Simulation summary

crystal, system, method, remark, result
a free-standing (001) film of 3 cation layers cut from polar orthorhombic (Pca21) ZrO2, "polar axis c, bare, faces named by its polarization as cut", one-shot HSE06 on r²SCAN+rVV10 orbitals and geometries, "not checked against measurements; the film left that phase as it relaxed, and what it became depends on the search", "surface excess energy per unit area relative to the parent crystal, averaged over both sides 1.259 J m⁻²; energy difference E − Em (m: bulk monoclinic P21/c phase) 761.4 meV per cation"
"substrate-free HfO2 film with a thickness of 5 cation layers, cut parallel to the (111) plane of the polar Pca21 crystal", "polar along c, peroxide formed by adding 1 O to each face of the 45 Å² cell", r²SCAN+rVV10, not checked against measurements; includes the effect of the field from its faces' net charge, "surface excess energy per unit area relative to the parent crystal and gaseous O2 at 0 K, averaged over both sides 1.792 J m⁻²; relative energy ΔE taking the bulk m-phase (P21/c) and isolated O2 at 0 K as zero 547.2 meV per cation; ΔE per O added as peroxide (from bare film + O2, ΔE < 0 favourable) 0.081 eV"
"t-Hf0.5Zr0.5O2 (001) slab in vacuum (P42/nmc, 6 cation layers)", "indexed with a = 3.6 Å, b = 3.6 Å, c = 5.2 Å, alternating Hf/Zr layers, coverage of 1 HCl per 26 Å² surface cell on each side", HSE06 on r²SCAN+rVV10 geometries, "not checked against measurements; the film left that phase as it relaxed, and what it became depends on the search", "surface excess energy per unit area relative to the parent crystal and gaseous HCl at 0 K, averaged over both sides 0.105 J m⁻²; relative energy ΔE taking the bulk m-phase (P21/c) and isolated HCl at 0 K as zero 152.4 meV per cation; adsorption energy per HCl relative to the bare film (negative if favorable) -1.909 eV"